First-principles data

According to RPBE + harmonic transition-state theory on rescaled r2SCAN geometries and vibrations, N migration by the interstitial mechanism in Ti5Si3 (P63/mcm) (in the fastest direction, along [001]) (remark: not checked against measurements) has a log₁₀[D(100 °C)/(m² s⁻¹)] of -44.5, a log₁₀[D(400 °C)/(m² s⁻¹)] of -27.5, a log₁₀[D(800 °C)/(m² s⁻¹)] of -19.6, an activation energy for diffusion from the Arrhenius slope at 400 °C of 2.83 eV and a log₁₀[D₀/(m² s⁻¹)] at 400 °C of -6.3.
At the r2SCAN + harmonic transition-state theory level, Ar migration by the interstitial mechanism in ZrSi2 (Cmcm) (at rest Ar takes a site of Si and pushes that atom out, in the fastest direction, along [100]) (remark: not checked against measurements; the small cell strains the saddle, raising its energy; one saddle of the network is mostly a move of host atoms, with an assumed prefactor; most of the impurity would be trapped at vacancies, so a measured diffusivity would be lower; reaching this path from the most stable site may cost more) shows a log₁₀[D(100 °C)/(m² s⁻¹)] of -17.8, a log₁₀[D(400 °C)/(m² s⁻¹)] of -13.0, a log₁₀[D(800 °C)/(m² s⁻¹)] of -10.8, an activation energy for diffusion from the Arrhenius slope at 400 °C of 0.79 eV and a log₁₀[D₀/(m² s⁻¹)] at 400 °C of -7.1.
According to RPBE + harmonic transition-state theory on rescaled r2SCAN geometries and vibrations, Br migration by the interstitial mechanism in VSi2 (P6222) (at rest Br takes a site of Si and pushes that atom out, in the slowest direction, along [001]) (remark: not checked against measurements; the lowest interstitial has a host atom off its site, which may take a high barrier to reach; in the undisturbed crystal it would dissolve less, bind to vacancies much more strongly and perhaps move faster; the small cell strains the saddle, raising its energy; most of the impurity would be trapped at vacancies, so a measured diffusivity would be lower) has a log₁₀[D(100 °C)/(m² s⁻¹)] of -28.5, a log₁₀[D(400 °C)/(m² s⁻¹)] of -19.1, a log₁₀[D(800 °C)/(m² s⁻¹)] of -14.9, an activation energy for diffusion from the Arrhenius slope at 400 °C of 1.56 eV and a log₁₀[D₀/(m² s⁻¹)] at 400 °C of -7.5.
At the r2SCAN+rVV10 + harmonic transition-state theory on rescaled r2SCAN geometries and vibrations level, helium hopping between interstitial positions in cubic ScAl (#221) (remark: not checked against measurements; most of the impurity would be trapped at vacancies, so a measured diffusivity would be lower) shows a log₁₀[D(100 °C)/(m² s⁻¹)] of -11.7, a log₁₀[D(400 °C)/(m² s⁻¹)] of -9.2, a log₁₀[D(800 °C)/(m² s⁻¹)] of -8.1, an activation energy for diffusion from the Arrhenius slope at 400 °C of 0.42 eV and a log₁₀[D₀/(m² s⁻¹)] at 400 °C of -6.1.
At the r2SCAN+rVV10 + harmonic transition-state theory on rescaled r2SCAN geometries and vibrations level, Cl migration by the interstitial mechanism in Ti2AlN (P63/mmc) (in the slowest direction, along [001]) (remark: not checked against measurements; one saddle of the network is mostly a move of host atoms, with an assumed prefactor; most of the impurity would be trapped at vacancies, so a measured diffusivity would be lower) shows a log₁₀[D(100 °C)/(m² s⁻¹)] of -76.1, a log₁₀[D(400 °C)/(m² s⁻¹)] of -44.6, a log₁₀[D(800 °C)/(m² s⁻¹)] of -30.0, an activation energy for diffusion from the Arrhenius slope at 400 °C of 5.22 eV and a log₁₀[D₀/(m² s⁻¹)] at 400 °C of -5.5.
According to PBEsol + harmonic transition-state theory on rescaled r2SCAN geometries and vibrations, phosphorus hopping between interstitial positions in hexagonal TaN (#187) (at rest P takes a site of N and pushes that atom out, in the fastest direction, within the (001) plane) (remark: not checked against measurements; the small cell strains the interstitial, raising its energy; the small cell strains the saddle, raising its energy; a lower path may have been missed; most of the impurity would be trapped at vacancies, so a measured diffusivity would be lower) has a log₁₀[D(100 °C)/(m² s⁻¹)] of -52.9, a log₁₀[D(400 °C)/(m² s⁻¹)] of -32.2, a log₁₀[D(800 °C)/(m² s⁻¹)] of -22.8, an activation energy for diffusion from the Arrhenius slope at 400 °C of 3.42 eV and a log₁₀[D₀/(m² s⁻¹)] at 400 °C of -6.6.
At the PBEsol + harmonic transition-state theory on rescaled r2SCAN geometries and vibrations level, an added sulfur atom in amorphous Ti37Al27C36 (mean over cells, no tunneling) (remark: not checked against measurements; a site's energy may be too low, if the glass itself settled; a cell of the glass isn't fully settled; the settled glass's own saddles weren't calculated, which makes the barrier unsure; a most stable site has a host atom moved to another place, and a lower one may have been missed; mostly host atoms move at a saddle, so the prefactor is poor; the glass itself settled at a site, which makes this unsure; for H in metallic glasses such barriers are mostly above the measured ones; a learned potential made the glass; may be off by several orders of magnitude) shows a common logarithm of the diffusion coefficient D (m² s⁻¹) at 25 °C of -42.7, a common logarithm of the diffusion coefficient D (m² s⁻¹) at 100 °C of -35.4 and a common logarithm of the diffusion coefficient D (m² s⁻¹) at 400 °C of -22.6.
At the RPBE + harmonic transition-state theory level, sulfur hopping between interstitial positions in hexagonal Co (#194) (ferromagnetic, in the fastest direction, within the (001) plane) (remark: not checked against measurements; most of the impurity would be trapped at vacancies, so a measured diffusivity would be lower) shows a log₁₀[D(100 °C)/(m² s⁻¹)] of -13.2, a log₁₀[D(400 °C)/(m² s⁻¹)] of -10.1, a log₁₀[D(800 °C)/(m² s⁻¹)] of -8.7, an activation energy for diffusion from the Arrhenius slope at 400 °C of 0.51 eV and a log₁₀[D₀/(m² s⁻¹)] at 400 °C of -6.3.